Formula, System, Method, Remark, ¹¹⁵In quadrupolar coupling constant C_Q [MHz]
amorphous InGaZnO₄ generated with a cooling rate of 270 K/ps, "In atom (bonded to 5 O; 3.94 Å from the defect) at an O vacancy holding two H (charge 0; as two H on metals; the missing O was bonded to 3 Zn; nearest metals Zn at 1.6 Å, Zn at 2.1 Å, Zn at 2.3 Å, Zn at 3.1 Å and In at 3.7 Å)", LAK on r2SCAN geometries, "such values missed their lab check, which had only other elements; a learned potential made the glass", 282